DFT results

Calculations on a pair made of an Al dopant on a La site and a F dopant on an O site in hexagonal La<sub>2</sub>O<sub>3</sub> in P-3m1 (charge 0, spin 1/2, on the O site with 6 La at a mean 2.73 Å, about C1 symmetry, nucleus: F with 5 La at 2.56 to 2.91 Å and 1 O at 2.94 Å, part of the defect, 2.72 Å from the atom with the most spin) with DD-PBE0 on HSE06 geometries (remark: the cell is far too small for this state) yield a Fermi contact hyperfine constant for ¹⁹F of 5.65 MHz, an anisotropic ¹⁹F hyperfine constant b (A∥ = a + 2b) of 0.40 MHz and an atomic spin population (Voronoi partitioning) of 0.002 electrons.

Calculations on a pair made of a F dopant on an O site and a Hf vacancy in Hf1 O4 Si1 in I4<sub>1</sub>/amd (charge 0, spin 1/2, about C1 symmetry, nucleus: F with 1 Si at 1.62 Å and 1 Hf at 2.46 Å, part of the defect, 3.14 Å from the atom with the most spin) with r²SCAN on HSE06 geometries (remark: this charge is never the stable one; in a test radical the isotropic part was over 25% off the all-electron value) yield a Fermi contact hyperfine constant for ¹⁹F of -1.83 MHz and an anisotropic ¹⁹F hyperfine constant b (A∥ = a + 2b) of 2.71 MHz.